Simulation summary

crystal  symmetry  case  method  remark  result  observed
ordered RuGe0.5Si0.5  P4/mmm, #123  arsenic substitutional on silicon, 25% As doping  r²SCAN  -  N(E) within ~0.4 eV of EF 0.227 states/eV per atom  -
ordered Mg0.75Zn0.25O (110) surface  P4/mmm, #123  slab thickness = 8.5 Å  GGA-PBE  -  mean nearest-neighbour distance 2.116 angstrom; slab thickness d between the centres of the outermost atoms 6.593 angstrom; shortest nearest-neighbor distance 2.093 angstrom  -
Mg2ZnSi2GeP6  Cm  -  GGA-PBE  -  N(E) within ~0.4 eV of EF 0.239 states/eV per atom  -
ZnZrO3  R3c  In substituting for Zn, 1 in 8  DFT-LDA  doubtful: it includes the strain energy of another functional's geometry  substitution energy E_sub 2.04 eV  -
rock-salt PbTe (001) surface  -  slab thickness = 16.1 Å  LAK  -  valence band maximum below the vacuum level 4.55 eV  PbTe (Fm-3m): ionisation energy = 5 eV (photoemission threshold)
AgAu2  Immm, #71  -  GGA-PBEsol  -  N(E) within ~0.2 eV of EF 0.261 states/eV per atom; mean Fermi velocity ⟨vF⟩ 12.15 10⁵ m/s  -
Pd  Fm-3m  (111) surface, 11.2 Å film  GGA-PBEsol  -  N(E) within ~0.2 eV of EF 2.239 states/eV per atom  -
HfGeO4  Cmmm, #65  aluminum substitutional on germanium, substitution level 1/4  AM05  doubtful: it includes the strain energy of another functional's geometry  substitution energy E_sub -1.59 eV  -
HgLiTe (100) surface  Pnma, #62  slab thickness = 7.8 Å  GGA-PBE  -  E_vac − E_CBM 3.53 eV  -
Th2S3-type Ti2O3 (100) surface  -  slab thickness = 7.9 Å  GGA-PBE  -  specific surface energy 1.43 J/m2  -
VOCl  -  selenium substitutional on chlorine in a sheet, 12.5% Se doping  DFT-LDA  -  WF 5.12 eV  -
gamma-WO3  -  neutral vacant oxygen site (site 3 of 6), 32-atom supercell  GGA-PBEsol  doubtful  net spin magnetization integrated over the cell 0.214 Bohr magnetons; maximum atom-resolved spin moment 0.048 Bohr magnetons  -
Ge2BiSbTe5  Cm  -  PET-OMat-S (machine-learned potential)  -  ΔHf -0.10 eV per atom  -
MgZnO2  Cm  (010) surface, 4.9 Å film  DFT-LDA  -  E_vac − E_CBM 3.39 eV  -
BeGeAs2  P3m1, #156  neutral arsenic-on-germanium antisite defect, 36-atom supercell  GGA-PBEsol  -  average outward movement of the atoms coordinating the defect site 0.058 angstrom; largest atomic shift in the host crystal 0.062 angstrom  -
Bi2Sb2SeTe5  -  neutral vacant tellurium site (next to 2 Bi and 1 Sb) in a sheet, 20-atom supercell  HSE  doubtful  valence band maximum below the vacuum level 4.90 eV  -
RuB2 (100) surface  Pmmn, #59  slab thickness = 8.5 Å  GGA-PBEsol  -  WF 5.14 eV  -
Ni6Cd2HgPb3  P-6m2, #187  -  GGA-PBE  -  V/N 18.3 Å3/atom  -
TiW4 (0001) surface  R-3m, #166  slab thickness = 13.8 Å  GGA-PBEsol  -  WF 4.17 eV  -
PdAg3 (11-20) surface  P-6m2, #187  slab thickness = 7.1 Å  GGA-PBEsol  doubtful  N(E) within ~0.2 eV of EF 0.381 states/eV per atom  -
ordered SnS0.5Se1.5  Pm, #6  freestanding sheet, 1L  PBEsol+D3(BJ)  doubtful: it includes the strain energy of another functional's geometry  ΔHf -0.29 eV per atom  -
CuPt-ordered Ga0.5In0.5As (11-20) surface  R3m, #160  slab thickness = 4.2 Å  DFT-LDA  -  valence band maximum below the vacuum level 5.40 eV  -
ZnO (100) surface  P4_2/mnm, #136  slab thickness = 5.5 Å  r²SCAN  -  valence band maximum below the vacuum level 5.43 eV  ZnO (P63mc): ionisation energy = 7.4 eV
In6P4SbAs  Pm  -  GFN1-xTB (tight binding)  -  largest normal-mode wavenumber at the simulation cell's Brillouin-zone center 336.8 cm^-1  -
GeSi2C2Sn  Cm  (010) surface, 3.4 Å film  r²SCAN  -  specific surface energy 0.90 J/m2  -
PtS2  P-3m1, #164  freestanding sheet, 2 monolayers  PET-MAD-S 1.6+D3(BJ) (machine-learned potential)  -  energy of cleavage 0.50 J/m2  -
Te5Se  P2, #3  -  GGA-PBE  -  θD from the mean sound velocity 150.3 K  -
PtNi3Si4  Pm, #6  -  GGA-PBE  -  N(E) within ~0.4 eV of EF 0.302 states/eV per atom  -
TiNbSi4 (010) surface  Amm2, #38  slab thickness = 7.0 Å  GGA-PBE  -  WF 4.72 eV  -
Fe2CoMn (110) surface  P4/mmm, #123  slab thickness = 5.9 Å  r²SCAN  -  WF 4.77 eV  -
InAl2Sb3 (100) surface  I-4m2, #119  slab thickness = 6.7 Å  HSE  -  valence band maximum below the vacuum level 5.18 eV  -
NaBiSeS  I4_1md, #109  -  SevenNet-l3i5 (machine-learned potential)  -  largest normal-mode wavenumber at the simulation cell's Brillouin-zone center 189.0 cm^-1  -